monoclinic Cd$_{16}$Be$_{7}$MoO$_{24}$ (cadmium beryllium molybdenum oxide) [Pm], (10-1) slab | r2SCAN | surface energy σ: 0.73 J m⁻²
orthorhombic TiCuAl intermetallic [Amm2], (001) slab | r2SCAN | surface energy σ: 2.01 J m⁻²
hexagonal BiPd$_{2}$Po(11-22) surface [P-6m2] | r2SCAN+rVV10 | surface energy σ: 0.81 J m⁻²
monoclinic CdCu$_{2}$GeTeSe$_{3}$(001) surface [Cm] | r2SCAN+rVV10 | surface energy σ: 0.44 J m⁻²
tetragonal Pt$_{2}$CuIn intermetallic [P4/mmm], (110) slab | r2SCAN | surface energy σ: 1.60 J m⁻²
tetragonal Pd$_{9}$ZnSb$_{2}$ (palladium zinc antimonide) [P4/mmm], (112) slab | r2SCAN | surface energy σ: 1.31 J m⁻²
defect chalcopyrite manganese gallium sulfide(121) surface | r2SCAN | surface energy σ: 0.59 J m⁻²
monoclinic Zr$_{2}$NiGe$_{2}$ (zirconium nickel germanide) [C2/m], (20-1) slab, no spin | r2SCAN | surface energy σ: 1.61 J m⁻²
orthorhombic La$_{2}$Zn$_{5}$Al intermetallic [Cmcm], (010) slab | r2SCAN+rVV10 | surface energy σ: 1.33 J m⁻²
cubic PbSn$_{3}$Te$_{4}$ (lead tin telluride) [Pm-3m], (110) slab | r2SCAN+rVV10 | surface energy σ: 0.40 J m⁻²
CaMnFeGe2 [I-4m2], (001) surface | r2SCAN | surface energy σ: 1.09 J m⁻²
triclinic MnFe$_{4}$Ga intermetallic [P-1], (021) slab | r2SCAN | surface energy σ: 2.04 J m⁻²
tetragonal NiRhAs (nickel rhodium arsenide) [P4/nmm], (211) slab, no spin | r2SCAN | surface energy σ: 1.56 J m⁻²
hexagonal CuLa$_{3}$GeSe$_{7}$(10-11) surface [P6$_{3}$] | r2SCAN+rVV10 | surface energy σ: 0.79 J m⁻²
tetragonal thorium disilicide(105) surface [I4$_{1}$/amd] | PBEsol | surface energy σ: 1.12 J m⁻²
orthorhombic Ba$_{3}$Pt intermetallic [Cmmm], (150) slab | r2SCAN | surface energy σ: 0.29 J m⁻²
MoSi2-type CuHf$_{2}$(116) surface | r2SCAN | surface energy σ: 2.17 J m⁻²
monoclinic Zn$_{3}$Se$_{2}$S(13-3) surface [Cc] | r2SCAN | surface energy σ: 0.46 J m⁻²
monoclinic NaBiO$_{2}$ (sodium bismuth oxide) [C2/c], (110) slab | r2SCAN | surface energy σ: 0.37 J m⁻²
orthorhombic Be$_{2}$AsN$_{3}$(021) surface [Cmc2$_{1}$] | r2SCAN (remark: may be polar) | surface energy σ: 2.18 J m⁻²
rhombohedral PbNb2O6 [R3m], (0001) surface | r2SCAN | surface energy σ: 0.78 J m⁻²
InV2O6 [C2/m], (10-1) surface | r2SCAN | surface energy σ: 0.67 J m⁻²
tetragonal RbPt$_{4}$Ge$_{4}$ (rubidium platinum germanide) [I4/m], (110) slab | r2SCAN | surface energy σ: 0.77 J m⁻²
shandite-type Pb$_{2}$Pd$_{3}$S$_{2}$(01-15) surface | RPBE | surface energy σ: 0.34 J m⁻²
hexagonal BaAu$_{2}$ intermetallic [P6/mmm], (11-22) slab | r2SCAN | surface energy σ: 0.56 J m⁻²
cubic iron monosilicide(211) surface [Pm-3m], no spin | r2SCAN | surface energy σ: 2.32 J m⁻²
tetragonal gadolinium copper oxide(103) surface [I4/mmm] | r2SCAN | surface energy σ: 1.11 J m⁻²
tetragonal Mn2B [I4/mcm], (211) surface | r2SCAN | surface energy σ: 2.56 J m⁻²
trigonal Ta$_{3}$VCr$_{7}$Al intermetallic [P3m1], (0001) slab, no spin | r2SCAN | surface energy σ: 2.88 J m⁻²
orthorhombic MgV$_{2}$O$_{5}$ (magnesium vanadium oxide) [Cmcm], (111) slab | r2SCAN | surface energy σ: 0.98 J m⁻²
Zr2Be17 [R-3m], (01-15) surface | r2SCAN+rVV10 | surface energy σ: 3.04 J m⁻²
AuCu3-type In$_{3}$Sc(111) surface [Pm-3m] | r2SCAN | surface energy σ: 0.58 J m⁻²